AgInTe$_2$ (I$\bar{4}$2d) by DFT (r2SCAN) -> density 5.82 g/cm³, cohesive energy 2.83 eV/atom [lab value: density = 6.12 g/cm³ (chalcopyrite, X-ray), cohesive energy = 2.68 eV per atom (heat of atomization)]
MgCdSi$_2$P$_4$ (I$\bar{4}$) by DFT (r2SCAN) -> density 3.13 g/cm³, energy above competing phases -2 meV/atom, cohesive energy 3.62 eV/atom